With r²SCAN+rVV10, we obtain for Sc2BiSb (P63/mmc) a Sc 3d PDOS per atom integrated over occupied states of 1.8, an occupied Sc 3d band center relative to the Fermi level of -2.12 eV, a Bi 6s PDOS per atom integrated over occupied states of 1.7, an occupied Bi 6s band center relative to the Fermi level of -10.87 eV, a Bi 6p PDOS per atom integrated over occupied states of 3.9 and an occupied Bi 6p band center relative to the Fermi level of -2.32 eV.